{"compound": "rhombohedral Ba₂AuO₂Br", "space_group": "R3̄m", "system": "(112̄0) slab, film 8.6 angstroms in thickness", "method": "PBEsol", "ionization potential [eV]": 3.53}
{"compound": "orthorhombic InGa₄P₄Sb", "space_group": "Imm2", "system": "(100) slab, film 7.9 angstroms in thickness", "method": "HISS", "ionization potential [eV]": 5.80}